Simulation summary

- wurtzite aluminium nitride [P6_3mc], complex formed by Si at the Al position and an Al monovacancy, charge +1, spin 3/2, about C1 symmetry, nucleus: Al with 4 N at 1.87 to 1.89 Å, 4.64 Å from the atom with the most spin: DD-PBE0 on HSE06 geometries (remark: the ground state is unsure; the isotropic part lacks core polarization) isotropic component of the aluminum-27 hyperfine interaction -9.39 MHz, ²⁷Al anisotropic hyperfine constant b (A∥ = a + 2b) 0.32 MHz
- sapphire (aluminum(III) oxide), interstitial Co atom, charge 0, spin 1/2, about C1 symmetry, nucleus: Al with 5 O at 1.81 to 2.22 Å and 1 Co at 2.07 Å, 2.07 Å from the atom with the most spin: HSE06 (remark: this charge is never the stable one; the isotropic part lacks core polarization) isotropic component of the aluminum-27 hyperfine interaction -373 MHz, ²⁷Al anisotropic hyperfine constant b (A∥ = a + 2b) -9.14 MHz